Computed values

| Compound | System | Functional | Remark | Isotropic component of the tin-119 hyperfine tensor [MHz] | Anisotropic part (A∥ − a)/2 of the ¹¹⁹Sn hyperfine interaction [MHz] |
|---|---|---|---|---|---|
| rutile O2Sn | N atom occupying an O lattice site, charge 0, spin 1/2, about C2v symmetry, nucleus: Sn with 5 O at 2.05 to 2.08 Å and 1 N at 2.11 Å, 2.11 Å from the atom with the most spin, mean of 2 alike | r2SCAN on HSE06 geometries | the isotropic part lacks core polarization | 370 | 10.8 |